r2SCAN+rVV10 predicts that Nb₂BaTl₂O₇ [#12] has a conduction-band effective mass along a of 0.43 m0 and an electron effective mass along b of 0.56 m0.
r²SCAN predicts that Cu₄PdY₅ [#123] (remark: metallic, and in good metals electrons carry most of the heat) has a Pugh's ratio B/G of 2.19, a longitudinal sound velocity of 4.45 km/s, a transverse elastic wave velocity vt of 2.37 km/s, a mean acoustic wave velocity of 2.65 km/s, a characteristic Debye temperature Θ of 286 K and a κ_min of 0.67 W m-1 K-1.